Calculated properties

compound & symmetry & system & experiment & method & remark & electron affinity [eV] \\
\hline
orthorhombic GePtSiTi & Pmn2_1, no. 31 & (100) surface, 3.7 Å slab & - & PBE & - & 4.1 \\
LiSbTe2 & P-3m1 & (11-20) surface, 4.3 Å film & - & PBE & - & 3.7 \\
rhombohedral AlInMgO4 & R3m, no. 160 & (11-20) surface, 5.0 Å slab & - & PBE & - & 4.0 \\
diamond-cubic Ge & Fd-3m & (111) surface, 10.0 Å film, hydrogen-capped & - & r²SCAN & - & 4.1 \\
orthorhombic Al2As3Ga & Imm2, no. 44 & (010) surface, 6.0 Å slab & - & PBEsol & - & 5.0 \\
CuPt-type In0.5Al0.5P & - & (11-20) surface, 8.1 Å slab & - & optB88-vdW & - & 4.2 \\
InGaN2 & Cm & (010) surface, 8.4 Å film & - & SCAN & - & 4.7 \\
ordered ScSb3Se0.5S0.5Te5 & - & freestanding sheet & - & PBEsol & doubtful & 4.1 \\
monoclinic MgO3Si & C2/m, no. 12 & (001) surface, 22.2 Å slab & - & PBE & - & 3.3 \\
zircon-type AsO4Y & I4_1/amd, no. 141 & (110) surface, 7.5 Å slab & - & HSE06@PBE & - & 3.4 \\
Al2InP3 & - & (010)-oriented slab, approx. thickness: 12 Å, orientation: {110} (parent cubic basis), substitution: Sb for outermost P & - & PBE+D3(BJ) & - & 4.1 \\
GeSi2 & P-3m1 & (11-20) surface, 7.8 Å film, hydrogen-capped & - & PBE & - & 3.5 \\
monoclinic C2FeN2Te2 & C2/m, no. 12 & freestanding sheet, 2L & - & LDA & doubtful & 3.9 \\
Ga2BSbAs2 & P3m1 & (11-20) surface, 3.9 Å film & - & r²SCAN & - & 3.8 \\
r-BN & - & freestanding sheet, 4L & BN (cubic, F-43m): electron affinity = -0.3 eV & PBE & doubtful & 1.4 \\
AlB2N2P & Imm2 & (100) surface, 5.3 Å film & - & PBE+D3 & - & 4.1 \\
K2GeF6 & P-3m1 & (10-10) surface, 14.6 Å film & - & RPBE & - & 0.8 \\
GaAlO3 & R3c & (11-20) surface, 9.8 Å film & - & HSE06@PBE & - & 4.4 \\
chalcopyrite CuGaSe2 & I-42d, no. 122 & (110) surface, 3.9 Å slab & CuGaSe2 (I-42d): electron affinity = 4 eV & PBE & - & 3.6 \\
monoclinic BrINbO & C2, no. 5 & freestanding sheet, layer number N = 1 & - & PBE & - & 4.8 \\
orthorhombic ordered Ga0.5Al0.5N & Pmn2_1, no. 31 & (100) surface, 7.9 Å slab & - & LDA & - & 3.9 \\
BrGe2P & - & I on the Br site (IBr) in a sheet, substitution level 1/8 & - & PBE & doubtful & 3.9 \\
monoclinic PtS4Sn & C2/m, no. 12 & freestanding sheet, 2L & - & LDA & - & 5.3 \\
orthorhombic ordered Ge0.5Si0.5O2 & Cmmm, no. 65 & (100) surface, 15.3 Å slab & - & PBEsol & - & 5.1 \\